At the DD-RSH-CAM level, Bi substituting for Se (site 3 of 4) in Cd5HgSe6 [R3] (1 in 12) (remark: doubtful: a hybrid seldom loses a moment, so this one has probably kept a false state from its start) shows a theoretical gap between filled and empty levels of 0.000 eV, a net spin moment of the cell of 0.000 μB and a largest spin moment on one atom of 0.000 μB.